Calculations on [Pb(C3H2O4)2(H2O)]²⁻ in aqueous solution (seesaw, singlet, ligand bound by 3 carboxyl O; ligand, in any protonation state: malonate) with B3LYP-D4/C-PCM with 12 explicit outer waters yield an avg. d(Pb–O_carboxyl) of 2.420 Å, a ⟨r(Pb–OH2)⟩ of 2.679 Å, a total number of HBs donated to the outer solvating waters of 1 and a number of solute–outer water hydrogen bonds with the solute as acceptor of 12.